{"formula": "reconstruction of the clean β-phase Si3N4 (0001) face, decorated with 18.7 hydrogen adatoms per nm²", "case": "removal of one surface atom as NH3(g), 1.50 nm^2 surface supercell", "xc": "RPBE//r²SCAN+rVV10", "remark": "not checked against measurements; a rebuilt layer, which a real surface needn't reach; an upper bound", "energy cost of removal at the easiest site found, with any ligands abstracted from the surface [eV]": 0.93}
{"formula": "baddeleyite-type hafnium oxide", "case": "Y(Hf)–Nb(Hf) pair, charge +1, spin 1/2, about C1 symmetry, nucleus: Hf with 7 O at 2.06 to 2.18 Å, 2.16 Å from the atom with the most spin", "xc": "HSE", "integrated spin magnetization in the atom's Voronoi volume [electrons]": -0.014, "s-orbital spin population in the atom's PAW sphere [electrons]": -0.001, "p-projected spin magnetization within the atom's PAW sphere [electrons]": -0.001, "d-projected spin magnetization within the atom's PAW sphere [electrons]": -0.014}
{"formula": "Ag solute atom at the [001] symmetric tilt Σ5 (310) grain boundary in face-centred cubic Ir", "case": "Γ = 1/0.94 atoms/nm²", "xc": "r²SCAN", "remark": "only its sign was checked against measurements", "Rice-Wang change in work of separation per solute atom, solute at its most stable site on either fracture surface (negative if embrittling) [eV]": -1.25, "change in work of separation per unit area (solute at its most stable site on either fracture surface) [J/m²]": -0.21}
{"formula": "initially bare α-Al2O3(1-102), after replacing 4.1 O per nm² by S", "case": "1.22 nm² cell", "xc": "r²SCAN+rVV10", "remark": "from a provisional projection", "average S–Al ICOHP of added S bonded to 2 Al [eV]": -5.97, "mean sulfur–aluminum bond order (ICOBI) for added sulfur bound to 2 Al": 0.77}
{"formula": "rutile magnesium fluoride", "case": "W(i) center", "xc": "HSE", "remark": "a lower state may be missing; spin-orbit coupling matters here, and is left out; less sure for a partly filled d or f shell; an unsure finite-size correction; the carriers may be the host's own; a charge may not be stable; the host's gap may be too narrow; this method missed its lab check", "transition level (5+/4+) above Ev [eV]": 1.43, "transition level (5+/4+) below Ec [eV]": 8.04}
{"formula": "aqueous [Ti(NH3)(OH)(H2O)4]²⁺ ion", "case": "octahedral, spin multiplicity 2", "xc": "ωB97M-V/SMD//B3LYP-D4 with no outer waters", "Ti-NH3 bond order (Wiberg)": 0.38, "Wiberg index W_Ti–OH": 1.04, "minimum Ti–water Wiberg bond order": 0.27, "greatest Ti–Ow Wiberg index among the water ligands": 0.36}
{"formula": "halite-structure MgO with 1 Zr at Mg sites plus 1 Mg vacancy, 16 formula units per cell", "case": "most stable of the configurations tested, unstressed I4/mmm structure", "xc": "HSE06 on r²SCAN+rVV10 geometries", "remark": "not checked against measurements", "theoretical band-gap energy [eV]": 6.50}
{"formula": "HfO2-covered Si(001)", "case": "Si atom (bonded to 1 O at 1.70 Å and 2 Si at 2.41 to 2.43 Å; 3.9 Å from the defect's centre; 0.3 Å into the Si from the interface) at an O vacancy with added H (charge +1; 1.7 Å into the amorphous HfO2 from the interface) in a stack", "xc": "r²SCAN ΔSCF on HSE06 geometries", "remark": "atoms' shifts narrowly missed their lab check; one small model of the interface; atoms move off their sites; the passivant doesn't stay bonded at the defect; the frozen core made Si's shifts 12% too large in test molecules", "BE(Si 2p) − mean BE(Si 2p inside defect-free Si) [eV]": 1.26}